DFT results

Within PBEsol, diffusion of the pair of substitutional S and a vacancy on Ni sites along the coincidence interface of NiAl(110) with Si-terminated 3C-SiC(111) (surface cell ratio 10:14, misorientation 10.9°, ε1 = 1.4% and ε2 = -0.6% in SiC) (remark: the same calculation in r2SCAN missed its lab check; an idealized interface) is found to have an E_seg relative to the same defect in bulk NiAl (negative = bound) of -2.24 eV.
diffusion of the pair of substitutional Cu and a vacancy on Ni sites along the Σ9 (221)[1-10] symmetric tilt grain boundary in CsCl-type NiAl was studied in PBEsol (remark: not checked against measurements), where its E_seg relative to the same defect in bulk NiAl (negative = bound) equals -0.56 eV.